RuPt6Pd in P4/mmm, Co substituting for Pd, 1 in 4
functional: HISS
remark: doubtful: the cells may be in different spin or electronic states, so their differences needn't come from the stated change
density of states within about 0.4 eV of the Fermi energy: 0.573 states/eV per atom

Ga$_{5}$As$_{3}$Te$_{3}$ in #25, Cd on the Ga site (CdGa) (next to 3 As and 1 Te), sublattice concentration 1/15
functional: r2SCAN+D3(BJ)-ATM
density of states within about 0.4 eV of the Fermi energy: 0.115 states/eV per atom

YAu$_{5}$ in #216, Ni on the Au site (NiAu) (6-fold site), doped with 20% nickel
functional: optPBE-vdW
density of states within about 0.4 eV of the Fermi energy: 0.494 states/eV per atom

Y6As2PTe3 in P-1, Se substituting for Te (site 2 of 2), 1 in 9
functional: hybrid DFT (HSE06)
density of states within about 0.4 eV of the Fermi energy: 0.292 states/eV per atom

PdIn in P6/mmm
functional: SOGGA
density of states within about 0.4 eV of the Fermi energy: 0.398 states/eV per atom

Pt$_{2}$AuCu in #194
functional: WC
density of states within about 0.4 eV of the Fermi energy: 0.657 states/eV per atom

Sc$_{6}$Sb$_{2}$P in #189, In on the Sb site (InSb), doped with 25% indium
functional: r2SCAN+D3(BJ)-ATM
density of states within about 0.4 eV of the Fermi energy: 1.070 states/eV per atom

ordered Hf$_{0.5}$Ti$_{0.5}$MoN in #6, neutral Hf-on-Ti antisite defect (HfTi), calculated in a cell of 24 atoms
functional: DFT (r2SCAN)
density of states within about 0.4 eV of the Fermi energy: 0.420 states/eV per atom

MnFe5Pd2 in Pmmm, neutral Pd vacancy, 32-atom cell
functional: DFT (r2SCAN)
density of states within about 0.4 eV of the Fermi energy: 0.661 states/eV per atom
spin polarization ratio near the Fermi energy: -59.28 %
total magnetic moment per cell: 76.71 Bohr magnetons
largest on-site spin moment: 3.936 Bohr magnetons

UMoC2 in Pnma, W substituting for Mo, 25% W
functional: mTASK
density of states within about 0.4 eV of the Fermi energy: 0.827 states/eV per atom

Ti$_{3}$TaRu$_{2}$ in #123, neutral Ru-on-Ti antisite defect (RuTi) (8-fold site), calculated in a cell of 24 atoms
functional: DFT (PBEsol)
density of states within about 0.4 eV of the Fermi energy: 0.875 states/eV per atom

Ba$_{2}$InReO$_{6}$ in #225, Pb on the In site (PbIn), sublattice concentration 1/4
functional: DFT (r2SCAN)
density of states within about 0.4 eV of the Fermi energy: 0.262 states/eV per atom
spin polarization ratio near the Fermi energy: 98.17 %
total magnetic moment per cell: 7.001 Bohr magnetons
largest on-site spin moment: 1.989 Bohr magnetons

La3Te4 in I-43d, I substituting for Te, 1 in 16
functional: r2SCAN+SOC
density of states within about 0.4 eV of the Fermi energy: 0.772 states/eV per atom

V$_{2}$MoFe in #225, Ru on the Fe site (Ru$_\text{Fe}$), sublattice concentration 1/8
functional: DFT (LDA)
density of states within about 0.4 eV of the Fermi energy: 0.843 states/eV per atom

La$_{2}$Ni$_{4}$AuSb$_{3}$ in #115
functional: r2SCAN-L
density of states within about 0.4 eV of the Fermi energy: 0.583 states/eV per atom

Zr$_{2}$Ti$_{2}$VN$_{5}$ in #166, neutral vanadium vacancy (Vac$_\text{V}$), calculated in a cell of 40 atoms
functional: SG4
density of states within about 0.4 eV of the Fermi energy: 0.432 states/eV per atom